Relaxed structures from a DFT study of the ligand transfer F* + AlCl(CH3)2 → CH3* + AlFCl(CH3), which hands CH3 to a top Zr atom (originally bonded to 6 F; already with 1 CH3 in place of as many F) on β-ZrF4(100)

They can include metastable forms and reference structures, such as a clean host or a free molecule. Learned potentials proposed many of the starting structures, and made any amorphous part.

A slab (AlC3ClF127H9Zr32), relaxed in r2SCAN+rVV10 with the first 54 atoms held:
173
Lattice="12.5928 0 0 3.1541 12.1914 0 0 0 30" pbc="T T F"
F 8.293 0.229 6.013
F 3.203 1.425 6
F 3.574 6.325 6.014
F 11.076 7.521 6
F 10.513 4.226 6.604
F 6.764 6.041 6.618
F 5.794 10.322 6.604
F 14.638 12.137 6.618
F 1.495 4.386 6.896
F 9.369 10.482 6.896
F 5.878 0.895 7.079
F 13.751 6.991 7.079
F 4.005 3.724 7.285
F 11.879 9.819 7.285
Zr 4.113 1.719 7.613
Zr 2.83 5.574 7.57
Zr 11.987 7.815 7.613
Zr 10.704 11.67 7.57
F 10.845 2.102 8.087
F 6.126 8.197 8.088
F 8.74 5.354 8.188
F 4.021 11.45 8.188
F 11.486 5.972 8.32
F 6.767 12.068 8.32
F 4.787 5.819 8.4
F 12.66 11.915 8.4
Zr 11.532 0.152 8.48
Zr 10.416 4.125 8.471
Zr 6.812 6.248 8.48
Zr 5.697 10.221 8.471
F 7.436 0.999 9.049
F 2.662 2.151 9
F 2.717 7.094 9.049
F 10.536 8.247 9.001
F 0.376 1.393 9.327
F 5.309 2.244 9.284
F 8.855 3.015 9.265
F 12.305 3.808 9.312
F 6.688 4.335 9.289
F 8.249 7.488 9.327
F 13.182 8.34 9.285
F 4.135 9.111 9.265
F 7.586 9.904 9.312
F 14.561 10.431 9.289
F 2.225 4.56 9.396
F 10.1 10.656 9.396
F 10.72 0.757 10.428
Zr 7.088 2.545 10.386
Zr 1.327 2.974 10.4
F 10.132 5.055 10.414
F 6.001 6.853 10.428
Zr 2.369 8.641 10.386
Zr 9.201 9.069 10.4
F 5.413 11.15 10.414
F 6.155 0.964 11.421
F 3.137 3.37 11.419
F 14.062 7.047 11.42
F 1.848 1.195 11.459
F 8.631 1.619 11.494
F 8.04 4.029 11.476
F 9.716 7.297 11.459
F 3.914 7.731 11.504
F 10.972 9.469 11.481
F 3.319 10.136 11.47
F 8.683 10.743 11.535
F 12.297 2.443 11.579
F 5.632 3.468 11.565
F 13.398 4.63 11.554
F 7.567 8.549 11.566
F 13.5 9.575 11.556
F 12.211 0.079 12.347
Zr 9.385 5.387 12.345
F 7.496 6.17 12.325
Zr 4.667 11.481 12.345
Zr 10.602 1.459 12.369
F 10.311 3.479 12.355
Zr 5.89 7.554 12.364
F 5.585 9.578 12.376
F 5.086 5.694 12.776
F 11.384 5.697 12.77
F 6.668 11.791 12.797
F 12.967 11.783 12.785
Zr 4.28 3.814 13.147
F 2.698 5.222 13.118
Zr 13.398 6.005 13.146
F 12.455 7.888 13.147
F 4.56 1.795 13.249
Zr 12.162 9.912 13.173
F 10.572 11.31 13.169
Zr 8.689 12.095 13.153
F 6.909 1.375 13.83
F 2.473 2.88 13.766
F 2.188 7.402 13.912
F 1.464 0.602 13.991
F 9.334 1.813 14.008
F 8.702 4.296 14.035
F 9.353 6.724 13.986
F 4.611 7.906 14.016
F 10.477 8.952 13.971
F 8.337 10.133 13.977
F 3.943 10.387 14.037
F 11.828 1.815 14.087
F 6.21 3.717 14.052
F 13.013 4.125 14.065
F 7.092 7.877 14.063
F 14.083 9.737 14.059
F 5.097 0.141 15.138
Zr 1.002 2.347 15.068
Zr 7.778 2.738 15.105
F 4.053 4.407 15.117
F 12.815 6.358 15.107
Zr 8.828 8.428 15.114
Zr 3.09 8.804 15.108
F 12.013 10.595 15.141
F 2.903 1.598 15.847
F 8.066 0.805 16.051
F 3.467 6.898 16.109
F 10.584 7.631 16.118
F 6.051 2.292 16.24
F 7.321 9.209 16.236
F 12.025 3.106 16.308
F 1.81 3.832 16.3
F 7.452 4.379 16.31
F 14.015 8.342 16.319
F 9.692 9.978 16.285
F 15.177 10.505 16.291
F 9.431 2.874 16.388
F 8.243 6.865 16.414
F 4.653 9.149 16.393
F 0.595 0.911 16.481
Zr 4.503 1.131 17.039
Zr 12.383 7.252 17.041
F 6.623 11.54 16.999
Zr 3.305 5.077 17.078
F 11.419 5.398 17.053
Zr 11.15 11.205 17.057
F 5.347 5.441 17.179
F 13.184 11.805 17.195
F 14.042 6.027 17.434
F 11.982 9.305 17.409
F 3.99 3.15 17.488
F 9.34 12.179 17.522
Zr 15.136 11.894 17.777
Zr 10.761 3.612 17.878
Zr 7.261 5.81 17.909
F 6.253 7.616 17.87
Zr 6.048 9.717 17.955
F 9.209 4.973 18.094
F 4.436 11.204 18.099
F 11.469 1.606 18.266
F 4.132 1.012 18.886
F 3.427 5.329 18.937
F 12.121 7.169 18.898
F 7.703 9.92 18.856
F 11.331 11.342 18.927
F 9.392 2.659 19.16
Cl 6.557 3.736 19.264
F 11.892 4.025 19.326
F 5.062 9.211 19.5
F 7.789 6.519 19.572
H 14.944 10.067 19.808
C 14.771 11.152 19.788
H 13.732 11.352 20.072
H 15.44 11.591 20.534
H 7.084 0.722 20.582
Al 8.322 2.979 20.592
H 9.602 5.196 20.932
C 7.655 1.309 21.304
C 9.14 4.436 21.565
H 8.463 0.669 21.67
H 6.997 1.504 22.156
H 9.919 4.052 22.232
H 8.411 4.955 22.194

A slab (AlC3ClF127H9Zr32), relaxed in r2SCAN+rVV10 with the first 54 atoms held:
173
Lattice="12.5928 0 0 3.1541 12.1914 0 0 0 30" pbc="T T F"
F 8.293 0.229 6.013
F 3.203 1.425 6
F 3.574 6.325 6.014
F 11.076 7.521 6
F 10.513 4.226 6.604
F 6.764 6.041 6.618
F 5.794 10.322 6.604
F 14.638 12.137 6.617
F 1.495 4.386 6.896
F 9.369 10.482 6.896
F 5.878 0.895 7.079
F 13.751 6.991 7.079
F 4.005 3.724 7.285
F 11.879 9.819 7.285
Zr 4.113 1.719 7.613
Zr 2.83 5.574 7.57
Zr 11.987 7.815 7.613
Zr 10.704 11.67 7.57
F 10.845 2.102 8.087
F 6.126 8.197 8.088
F 8.74 5.354 8.188
F 4.021 11.45 8.188
F 11.486 5.972 8.32
F 6.767 12.068 8.32
F 4.787 5.819 8.4
F 12.66 11.915 8.4
Zr 11.532 0.152 8.48
Zr 10.416 4.125 8.471
Zr 6.812 6.248 8.48
Zr 5.697 10.221 8.471
F 7.436 0.999 9.049
F 2.662 2.151 9
F 2.717 7.094 9.049
F 10.536 8.247 9.001
F 0.376 1.393 9.327
F 5.309 2.244 9.284
F 8.855 3.015 9.265
F 12.305 3.808 9.312
F 6.688 4.335 9.289
F 8.249 7.488 9.327
F 13.182 8.34 9.285
F 4.135 9.111 9.265
F 7.586 9.904 9.312
F 14.561 10.431 9.289
F 2.225 4.56 9.396
F 10.1 10.656 9.396
F 10.72 0.757 10.428
Zr 7.088 2.545 10.386
Zr 1.327 2.974 10.4
F 10.132 5.055 10.414
F 6.001 6.853 10.428
Zr 2.369 8.641 10.386
Zr 9.201 9.069 10.4
F 5.413 11.15 10.414
F 6.156 0.964 11.422
F 3.136 3.368 11.419
F 14.064 7.048 11.422
F 1.848 1.195 11.459
F 8.631 1.619 11.493
F 8.04 4.029 11.476
F 9.715 7.297 11.458
F 3.915 7.732 11.504
F 10.97 9.467 11.485
F 3.318 10.137 11.47
F 8.681 10.744 11.534
F 12.297 2.443 11.579
F 5.631 3.469 11.563
F 13.398 4.63 11.554
F 7.567 8.55 11.566
F 13.5 9.576 11.555
F 12.211 0.08 12.349
Zr 9.385 5.388 12.345
F 7.497 6.171 12.327
Zr 4.667 11.482 12.345
Zr 10.602 1.46 12.369
F 10.31 3.479 12.356
Zr 5.89 7.554 12.364
F 5.585 9.579 12.377
F 5.086 5.694 12.775
F 11.384 5.697 12.768
F 6.668 11.79 12.8
F 12.967 11.783 12.782
Zr 4.28 3.814 13.145
F 2.697 5.221 13.117
Zr 13.397 6.004 13.147
F 12.458 7.888 13.144
F 4.561 1.794 13.249
Zr 12.164 9.913 13.173
F 10.572 11.307 13.167
Zr 8.689 12.094 13.153
F 6.908 1.371 13.834
F 2.475 2.88 13.769
F 2.188 7.397 13.92
F 1.464 0.604 13.99
F 9.331 1.812 14.004
F 6.211 3.716 14.048
F 8.7 4.3 14.035
F 9.356 6.726 13.984
F 4.611 7.906 14.015
F 10.488 8.95 13.984
F 8.342 10.129 13.976
F 3.943 10.388 14.039
F 11.825 1.818 14.089
F 13.013 4.124 14.066
F 7.093 7.88 14.064
F 14.085 9.736 14.059
F 5.094 0.137 15.138
Zr 1.001 2.347 15.07
Zr 7.778 2.739 15.103
F 4.058 4.411 15.114
F 12.803 6.357 15.107
Zr 8.83 8.426 15.116
Zr 3.092 8.804 15.11
F 12.018 10.608 15.138
F 2.899 1.594 15.851
F 8.071 0.815 16.059
F 3.473 6.904 16.113
F 10.575 7.621 16.135
F 6.049 2.289 16.237
F 7.33 9.208 16.246
F 12.034 3.107 16.322
F 1.816 3.833 16.295
F 7.449 4.371 16.317
F 14.015 8.339 16.316
F 9.697 9.98 16.282
F 15.176 10.5 16.298
F 9.442 2.885 16.369
F 8.233 6.856 16.403
F 4.66 9.155 16.39
F 0.589 0.906 16.477
Zr 4.502 1.13 17.038
Zr 12.385 7.252 17.044
F 6.624 11.539 17
Zr 3.31 5.078 17.074
F 11.43 5.393 17.084
Zr 11.153 11.207 17.055
F 5.349 5.446 17.175
F 13.188 11.811 17.197
F 14.047 6.027 17.428
F 11.985 9.306 17.397
F 3.993 3.151 17.483
F 9.342 12.179 17.522
Zr 15.138 11.893 17.782
Zr 10.751 3.602 17.884
Zr 7.261 5.812 17.911
F 6.253 7.618 17.875
Zr 6.049 9.718 17.959
F 9.203 4.963 18.094
F 4.439 11.207 18.102
F 11.477 1.606 18.279
F 4.134 1.014 18.886
F 3.428 5.323 18.935
F 12.151 7.186 18.906
F 7.696 9.932 18.872
F 11.335 11.33 18.925
F 9.346 2.619 19.11
Cl 6.535 3.758 19.279
F 11.815 4.016 19.381
F 5.053 9.208 19.497
F 7.812 6.535 19.561
H 14.937 10.059 19.796
C 14.774 11.145 19.791
H 13.736 11.349 20.077
H 6.935 0.718 20.506
H 15.447 11.57 20.541
Al 8.293 2.908 20.559
H 9.553 5.125 20.973
C 7.581 1.235 21.219
H 8.372 0.533 21.498
C 9.16 4.305 21.577
H 6.987 1.414 22.12
H 10.002 3.889 22.141
H 8.479 4.748 22.308

A slab (AlC3ClF127H9Zr32), relaxed in r2SCAN+rVV10 with the first 54 atoms held:
173
Lattice="12.5928 0 0 3.1541 12.1914 0 0 0 30" pbc="T T F"
F 8.293 0.229 6.013
F 3.203 1.425 6
F 3.574 6.325 6.014
F 11.076 7.521 6
F 10.513 4.226 6.604
F 6.764 6.041 6.618
F 5.794 10.322 6.604
F 14.638 12.137 6.617
F 1.495 4.386 6.896
F 9.369 10.482 6.896
F 5.878 0.895 7.079
F 13.751 6.991 7.079
F 4.005 3.724 7.285
F 11.879 9.819 7.285
Zr 4.113 1.719 7.613
Zr 2.83 5.574 7.57
Zr 11.987 7.815 7.613
Zr 10.704 11.67 7.57
F 10.845 2.102 8.087
F 6.126 8.197 8.088
F 8.74 5.354 8.188
F 4.021 11.45 8.188
F 11.486 5.972 8.32
F 6.767 12.068 8.32
F 4.787 5.819 8.4
F 12.66 11.915 8.4
Zr 11.532 0.152 8.48
Zr 10.416 4.125 8.471
Zr 6.812 6.248 8.48
Zr 5.697 10.221 8.471
F 7.436 0.999 9.049
F 2.662 2.151 9
F 2.717 7.094 9.049
F 10.536 8.247 9.001
F 0.376 1.393 9.327
F 5.309 2.244 9.284
F 8.855 3.015 9.265
F 12.305 3.808 9.312
F 6.688 4.335 9.289
F 8.249 7.488 9.327
F 13.182 8.34 9.285
F 4.135 9.111 9.265
F 7.586 9.904 9.312
F 14.561 10.431 9.289
F 2.225 4.56 9.396
F 10.1 10.656 9.396
F 10.72 0.757 10.428
Zr 7.088 2.545 10.386
Zr 1.327 2.974 10.4
F 10.132 5.055 10.414
F 6.001 6.853 10.428
Zr 2.369 8.641 10.386
Zr 9.201 9.069 10.4
F 5.413 11.15 10.414
F 1.836 1.195 11.439
F 8.026 4.064 11.448
F 14.069 7.05 11.44
F 6.223 0.96 11.46
F 8.644 1.653 11.485
F 3.092 3.347 11.502
F 13.407 4.642 11.547
F 9.709 7.289 11.452
F 3.916 7.728 11.488
F 10.977 9.439 11.471
F 3.306 10.148 11.474
F 8.671 10.736 11.55
F 12.28 2.462 11.559
F 5.618 3.486 11.554
F 7.565 8.554 11.564
F 13.499 9.561 11.555
Zr 9.382 5.39 12.344
Zr 4.663 11.49 12.343
F 12.214 0.097 12.374
Zr 10.61 1.465 12.366
F 10.29 3.488 12.395
F 7.492 6.199 12.37
Zr 5.883 7.564 12.372
F 5.57 9.582 12.362
F 12.961 11.779 12.725
F 5.099 5.684 12.787
F 11.396 5.686 12.787
F 6.664 11.77 12.77
F 4.597 1.778 13.128
F 10.56 11.28 13.113
Zr 4.3 3.808 13.167
F 2.706 5.187 13.157
Zr 13.415 5.994 13.161
F 12.476 7.888 13.196
Zr 12.17 9.916 13.159
Zr 8.668 12.077 13.17
F 1.523 0.688 13.943
F 2.189 7.397 13.946
F 6.874 1.221 14.034
F 9.273 1.759 13.962
F 13.099 4.039 14.03
F 8.579 4.31 13.988
F 9.372 6.729 13.971
F 4.584 7.916 13.98
F 10.484 8.934 13.967
F 11.796 1.877 14.074
F 2.697 2.855 14.087
F 6.195 3.615 14.081
F 7.097 7.991 14.076
F 14.108 9.782 14.059
F 8.35 10.174 14.071
F 3.963 10.445 14.053
F 4.791 0.209 15.112
Zr 7.824 2.698 15.119
F 12.829 6.266 15.121
Zr 8.866 8.413 15.124
Zr 3.085 8.868 15.137
F 12.016 10.66 15.084
Zr 0.966 2.307 15.154
F 4.173 4.625 15.15
F 9.622 3.21 16.025
F 0.237 0.65 16.169
F 6.007 2.26 16.25
F 1.911 3.955 16.241
F 8.079 6.802 16.205
F 3.472 7 16.155
F 10.528 7.537 16.157
F 13.948 8.3 16.247
F 4.883 9.099 16.222
F 9.797 9.951 16.245
F 8.234 0.978 16.252
F 2.651 1.514 16.263
F 12.207 3.042 16.489
F 7.417 4.254 16.451
F 7.471 9.187 16.504
F 2.733 10.356 16.48
Zr 3.377 5.15 17.004
F 11.482 5.314 17.032
Zr 12.372 7.187 17.041
Zr 4.51 1.116 17.08
F 5.433 5.705 17.125
Zr 11.275 11.208 17.073
F 13.247 11.661 17.181
F 6.709 11.443 17.291
F 9.359 12.131 17.344
F 11.968 9.235 17.388
F 4.066 3.302 17.524
F 14.138 6.04 17.527
Zr 10.618 3.585 17.898
Zr 7.365 5.698 17.878
Zr 6.021 9.559 17.956
Zr 15.275 11.978 18.011
F 10.984 1.573 18.131
F 9.319 5.459 18.21
F 4.449 10.805 18.251
H 1.113 2.149 18.393
F 6.942 7.604 18.421
F 8.868 3.048 18.526
F 4.52 8.285 18.767
F 3.696 5.749 18.947
F 12.003 7.078 18.877
F 11.222 11.26 18.943
F 4.458 1.157 18.953
C 0.914 1.255 18.993
H 1.87 0.812 19.284
F 6.74 4.841 19.429
F 11.594 3.973 19.467
F 6.808 9.976 19.611
H 14.058 8.19 19.747
H 0.42 1.602 19.907
Cl 14.476 11.017 19.996
Al 3.846 7.216 20.083
C 2.016 7.645 20.514
H 14.038 6.736 20.729
H 6.135 6.437 21.061
C 5.26 7 21.382
H 14.565 8.265 21.414
H 5.608 7.988 21.701
H 4.874 6.504 22.277

A slab (C2F126H6Zr32), relaxed in r2SCAN+rVV10 with the first 54 atoms held:
166
Lattice="12.5928 0 0 3.1541 12.1914 0 0 0 30" pbc="T T F"
F 8.293 0.229 6.014
F 3.203 1.425 6
F 3.574 6.325 6.014
F 11.076 7.521 6
F 10.513 4.226 6.604
F 6.764 6.041 6.618
F 5.794 10.322 6.604
F 14.638 12.137 6.618
F 1.495 4.386 6.896
F 9.369 10.482 6.896
F 5.878 0.895 7.079
F 13.751 6.991 7.079
F 4.005 3.724 7.285
F 11.879 9.819 7.285
Zr 4.113 1.719 7.613
Zr 2.83 5.574 7.57
Zr 11.987 7.815 7.613
Zr 10.704 11.67 7.57
F 10.845 2.102 8.087
F 6.126 8.197 8.088
F 8.74 5.354 8.188
F 4.021 11.45 8.188
F 11.486 5.972 8.32
F 6.767 12.068 8.32
F 4.787 5.819 8.4
F 12.66 11.915 8.4
Zr 11.532 0.152 8.48
Zr 10.416 4.125 8.471
Zr 6.812 6.248 8.48
Zr 5.697 10.221 8.471
F 7.436 0.999 9.049
F 2.662 2.151 9
F 2.717 7.094 9.049
F 10.536 8.247 9.001
F 0.376 1.393 9.327
F 5.309 2.244 9.284
F 8.855 3.015 9.265
F 12.305 3.808 9.312
F 6.688 4.335 9.289
F 8.249 7.488 9.327
F 13.182 8.34 9.285
F 4.135 9.111 9.265
F 7.586 9.904 9.312
F 14.561 10.431 9.289
F 2.225 4.56 9.396
F 10.1 10.656 9.396
F 10.72 0.757 10.428
Zr 7.088 2.545 10.386
Zr 1.327 2.974 10.4
F 10.132 5.055 10.414
F 6.001 6.853 10.428
Zr 2.369 8.641 10.386
Zr 9.201 9.069 10.4
F 5.413 11.15 10.414
F 6.201 0.945 11.443
F 8.028 4.066 11.44
F 9.729 7.304 11.443
F 1.821 1.185 11.452
F 8.639 1.646 11.486
F 3.101 3.306 11.499
F 14.117 7.064 11.465
F 3.932 7.738 11.473
F 10.958 9.469 11.5
F 13.472 9.608 11.504
F 3.303 10.149 11.469
F 8.701 10.751 11.544
F 12.276 2.462 11.554
F 5.638 3.446 11.605
F 13.39 4.632 11.555
F 7.564 8.567 11.564
Zr 9.385 5.399 12.325
F 7.511 6.218 12.342
F 12.209 0.096 12.381
Zr 10.623 1.47 12.366
F 10.285 3.493 12.38
Zr 5.868 7.562 12.373
F 5.572 9.587 12.389
Zr 4.665 11.484 12.362
F 5.125 5.671 12.766
F 11.387 5.669 12.764
F 6.681 11.77 12.812
F 12.955 11.784 12.765
F 2.708 5.2 13.041
F 12.481 7.874 13.061
Zr 12.196 9.89 13.128
F 4.592 1.769 13.219
Zr 4.275 3.82 13.189
Zr 13.4 5.981 13.189
F 10.575 11.255 13.241
Zr 8.696 12.086 13.161
F 6.94 1.32 13.895
F 1.521 0.663 13.977
F 9.332 1.815 13.96
F 8.552 4.348 13.972
F 9.396 6.762 13.955
F 4.52 7.892 13.96
F 14.1 9.694 13.999
F 8.36 10.095 13.974
F 3.9 10.44 14.025
F 11.844 1.896 14.076
F 2.665 2.869 14.102
F 13.139 4.11 14.127
F 2.133 7.282 14.121
F 7.057 7.949 14.079
F 10.616 8.918 14.103
F 6.135 3.642 14.187
Zr 7.837 2.742 15.092
F 4.079 4.739 15.083
F 12.573 6.364 15.075
Zr 8.834 8.402 15.108
F 12.164 10.696 15.149
F 5.068 0.133 15.169
Zr 0.978 2.275 15.22
Zr 3.084 8.866 15.196
F 9.594 3.245 16.037
F 8.377 0.884 16.076
F 4.905 9.247 16.103
F 9.753 10.106 16.117
F 2.75 1.407 16.231
F 8.047 6.759 16.162
F 13.784 8.387 16.243
F 0.306 0.705 16.32
F 6.242 2.086 16.315
F 3.454 7.122 16.316
F 10.405 7.629 16.321
F 1.911 3.8 16.381
F 12.145 3.083 16.472
F 7.361 4.247 16.476
F 7.485 9.153 16.465
F 15.217 10.376 16.455
Zr 11.285 11.216 16.892
Zr 3.333 5.152 17.048
Zr 4.588 1.129 17.091
F 11.433 5.363 17.141
Zr 12.317 7.209 17.056
F 4.229 3.227 17.243
F 5.37 5.747 17.205
F 14.038 6.046 17.341
F 6.98 11.456 17.283
F 11.783 9.358 17.541
F 9.675 12.108 17.69
F 12.982 11.673 17.806
Zr 10.607 3.547 17.923
Zr 7.301 5.736 17.892
Zr 6.019 9.579 17.957
F 4.591 11.061 18.036
F 11.145 1.558 18.194
F 9.239 5.3 18.213
Zr 15.249 11.878 18.197
F 7.089 7.647 18.448
F 8.92 2.816 18.515
F 4.631 8.438 18.606
F 3.4 5.13 18.919
F 12.214 7.21 18.931
F 4.524 1.237 18.956
H 14.04 9.439 18.974
H 1.149 1.443 19.503
F 11.531 3.954 19.516
F 6.767 4.906 19.488
C 14.608 10.213 19.499
F 6.837 10.084 19.583
C 0.519 0.634 19.905
H 2.85 9.733 20.014
H 13.944 10.641 20.263
H 4.32 12.151 20.469
H 12.39 1.1 20.583

A slab (AlC3ClF127H9Zr32), relaxed in r2SCAN+rVV10 with the first 54 atoms held:
173
Lattice="12.5928 0 0 3.1541 12.1914 0 0 0 30" pbc="T T F"
F 8.293 0.229 6.013
F 3.203 1.425 6
F 3.574 6.325 6.014
F 11.076 7.521 6
F 10.513 4.226 6.604
F 6.764 6.041 6.618
F 5.794 10.322 6.604
F 14.638 12.137 6.618
F 1.495 4.386 6.896
F 9.369 10.482 6.896
F 5.878 0.895 7.079
F 13.751 6.991 7.079
F 4.005 3.724 7.285
F 11.879 9.819 7.285
Zr 4.113 1.719 7.613
Zr 2.83 5.574 7.57
Zr 11.987 7.815 7.613
Zr 10.704 11.67 7.57
F 10.845 2.102 8.087
F 6.126 8.197 8.088
F 8.74 5.354 8.188
F 4.021 11.45 8.188
F 11.486 5.972 8.32
F 6.767 12.068 8.32
F 4.787 5.819 8.4
F 12.66 11.915 8.4
Zr 11.532 0.152 8.48
Zr 10.416 4.125 8.471
Zr 6.812 6.248 8.48
Zr 5.697 10.221 8.471
F 7.436 0.999 9.049
F 2.662 2.151 9
F 2.717 7.094 9.049
F 10.536 8.247 9.001
F 0.376 1.393 9.327
F 5.309 2.244 9.284
F 8.855 3.015 9.265
F 12.305 3.808 9.312
F 6.688 4.335 9.289
F 8.249 7.488 9.327
F 13.182 8.34 9.285
F 4.135 9.111 9.265
F 7.586 9.904 9.312
F 14.561 10.431 9.289
F 2.225 4.56 9.396
F 10.1 10.656 9.396
F 10.72 0.757 10.428
Zr 7.088 2.545 10.386
Zr 1.327 2.974 10.4
F 10.132 5.055 10.414
F 6.001 6.853 10.428
Zr 2.369 8.641 10.386
Zr 9.201 9.069 10.4
F 5.413 11.15 10.414
F 6.156 0.964 11.422
F 3.136 3.37 11.419
F 14.063 7.047 11.42
F 1.848 1.195 11.459
F 8.631 1.619 11.494
F 8.04 4.029 11.476
F 9.715 7.297 11.458
F 3.914 7.731 11.504
F 10.972 9.468 11.482
F 3.319 10.136 11.469
F 8.682 10.744 11.535
F 12.297 2.443 11.579
F 5.632 3.469 11.565
F 13.399 4.63 11.554
F 7.567 8.549 11.566
F 13.5 9.575 11.556
F 12.211 0.079 12.347
Zr 9.385 5.387 12.345
F 7.496 6.17 12.325
Zr 4.667 11.481 12.345
Zr 10.602 1.459 12.369
F 10.31 3.479 12.355
Zr 5.89 7.554 12.364
F 5.585 9.578 12.377
F 5.086 5.694 12.776
F 11.384 5.697 12.77
F 6.668 11.791 12.797
F 12.967 11.783 12.784
Zr 4.281 3.815 13.147
F 2.698 5.222 13.119
Zr 13.398 6.005 13.146
F 12.455 7.888 13.145
F 4.561 1.795 13.25
Zr 12.163 9.913 13.174
F 10.572 11.31 13.167
Zr 8.69 12.095 13.153
F 6.909 1.373 13.833
F 2.474 2.88 13.766
F 2.189 7.402 13.913
F 1.465 0.602 13.99
F 9.333 1.812 14.006
F 8.701 4.298 14.035
F 9.354 6.725 13.985
F 4.612 7.906 14.016
F 10.48 8.953 13.975
F 8.339 10.132 13.977
F 3.942 10.387 14.037
F 11.828 1.816 14.086
F 6.211 3.716 14.051
F 13.014 4.125 14.065
F 7.093 7.878 14.062
F 14.082 9.737 14.06
F 5.096 0.14 15.138
Zr 1.003 2.346 15.067
Zr 7.778 2.738 15.106
F 4.055 4.407 15.117
F 12.813 6.36 15.106
Zr 8.828 8.428 15.114
Zr 3.09 8.804 15.109
F 12.013 10.6 15.142
F 2.902 1.597 15.847
F 8.069 0.809 16.057
F 3.468 6.897 16.111
F 10.581 7.63 16.123
F 6.051 2.29 16.24
F 7.323 9.208 16.238
F 12.03 3.105 16.308
F 1.812 3.832 16.299
F 7.452 4.376 16.314
F 14.016 8.341 16.319
F 9.693 9.979 16.285
F 15.176 10.504 16.292
F 9.436 2.879 16.381
F 8.24 6.862 16.409
F 4.654 9.15 16.392
F 0.594 0.908 16.477
Zr 4.502 1.13 17.039
Zr 12.382 7.252 17.041
F 6.623 11.538 16.996
Zr 3.306 5.076 17.079
F 11.421 5.396 17.051
Zr 11.15 11.206 17.06
F 5.347 5.44 17.184
F 13.185 11.804 17.199
F 14.042 6.028 17.434
F 11.983 9.305 17.409
F 3.992 3.149 17.489
F 9.339 12.18 17.524
Zr 15.138 11.895 17.778
Zr 10.763 3.612 17.875
Zr 7.263 5.812 17.91
F 6.251 7.616 17.871
Zr 6.048 9.717 17.955
F 9.21 4.972 18.092
F 4.438 11.206 18.097
F 11.474 1.606 18.268
F 4.124 1.008 18.884
F 3.423 5.323 18.939
F 12.116 7.166 18.898
F 7.702 9.919 18.858
F 11.329 11.344 18.93
F 9.387 2.653 19.146
Cl 6.56 3.747 19.28
F 11.889 4.026 19.327
F 5.059 9.212 19.498
F 7.802 6.531 19.565
H 14.902 10.054 19.772
C 14.774 11.146 19.786
H 13.746 11.375 20.086
H 15.468 11.535 20.536
H 7.053 0.755 20.624
Al 8.338 2.985 20.588
H 9.616 5.209 20.895
C 7.686 1.315 21.314
C 9.181 4.443 21.541
H 8.506 0.651 21.605
H 7.097 1.501 22.217
H 9.986 4.06 22.176
H 8.473 4.955 22.198
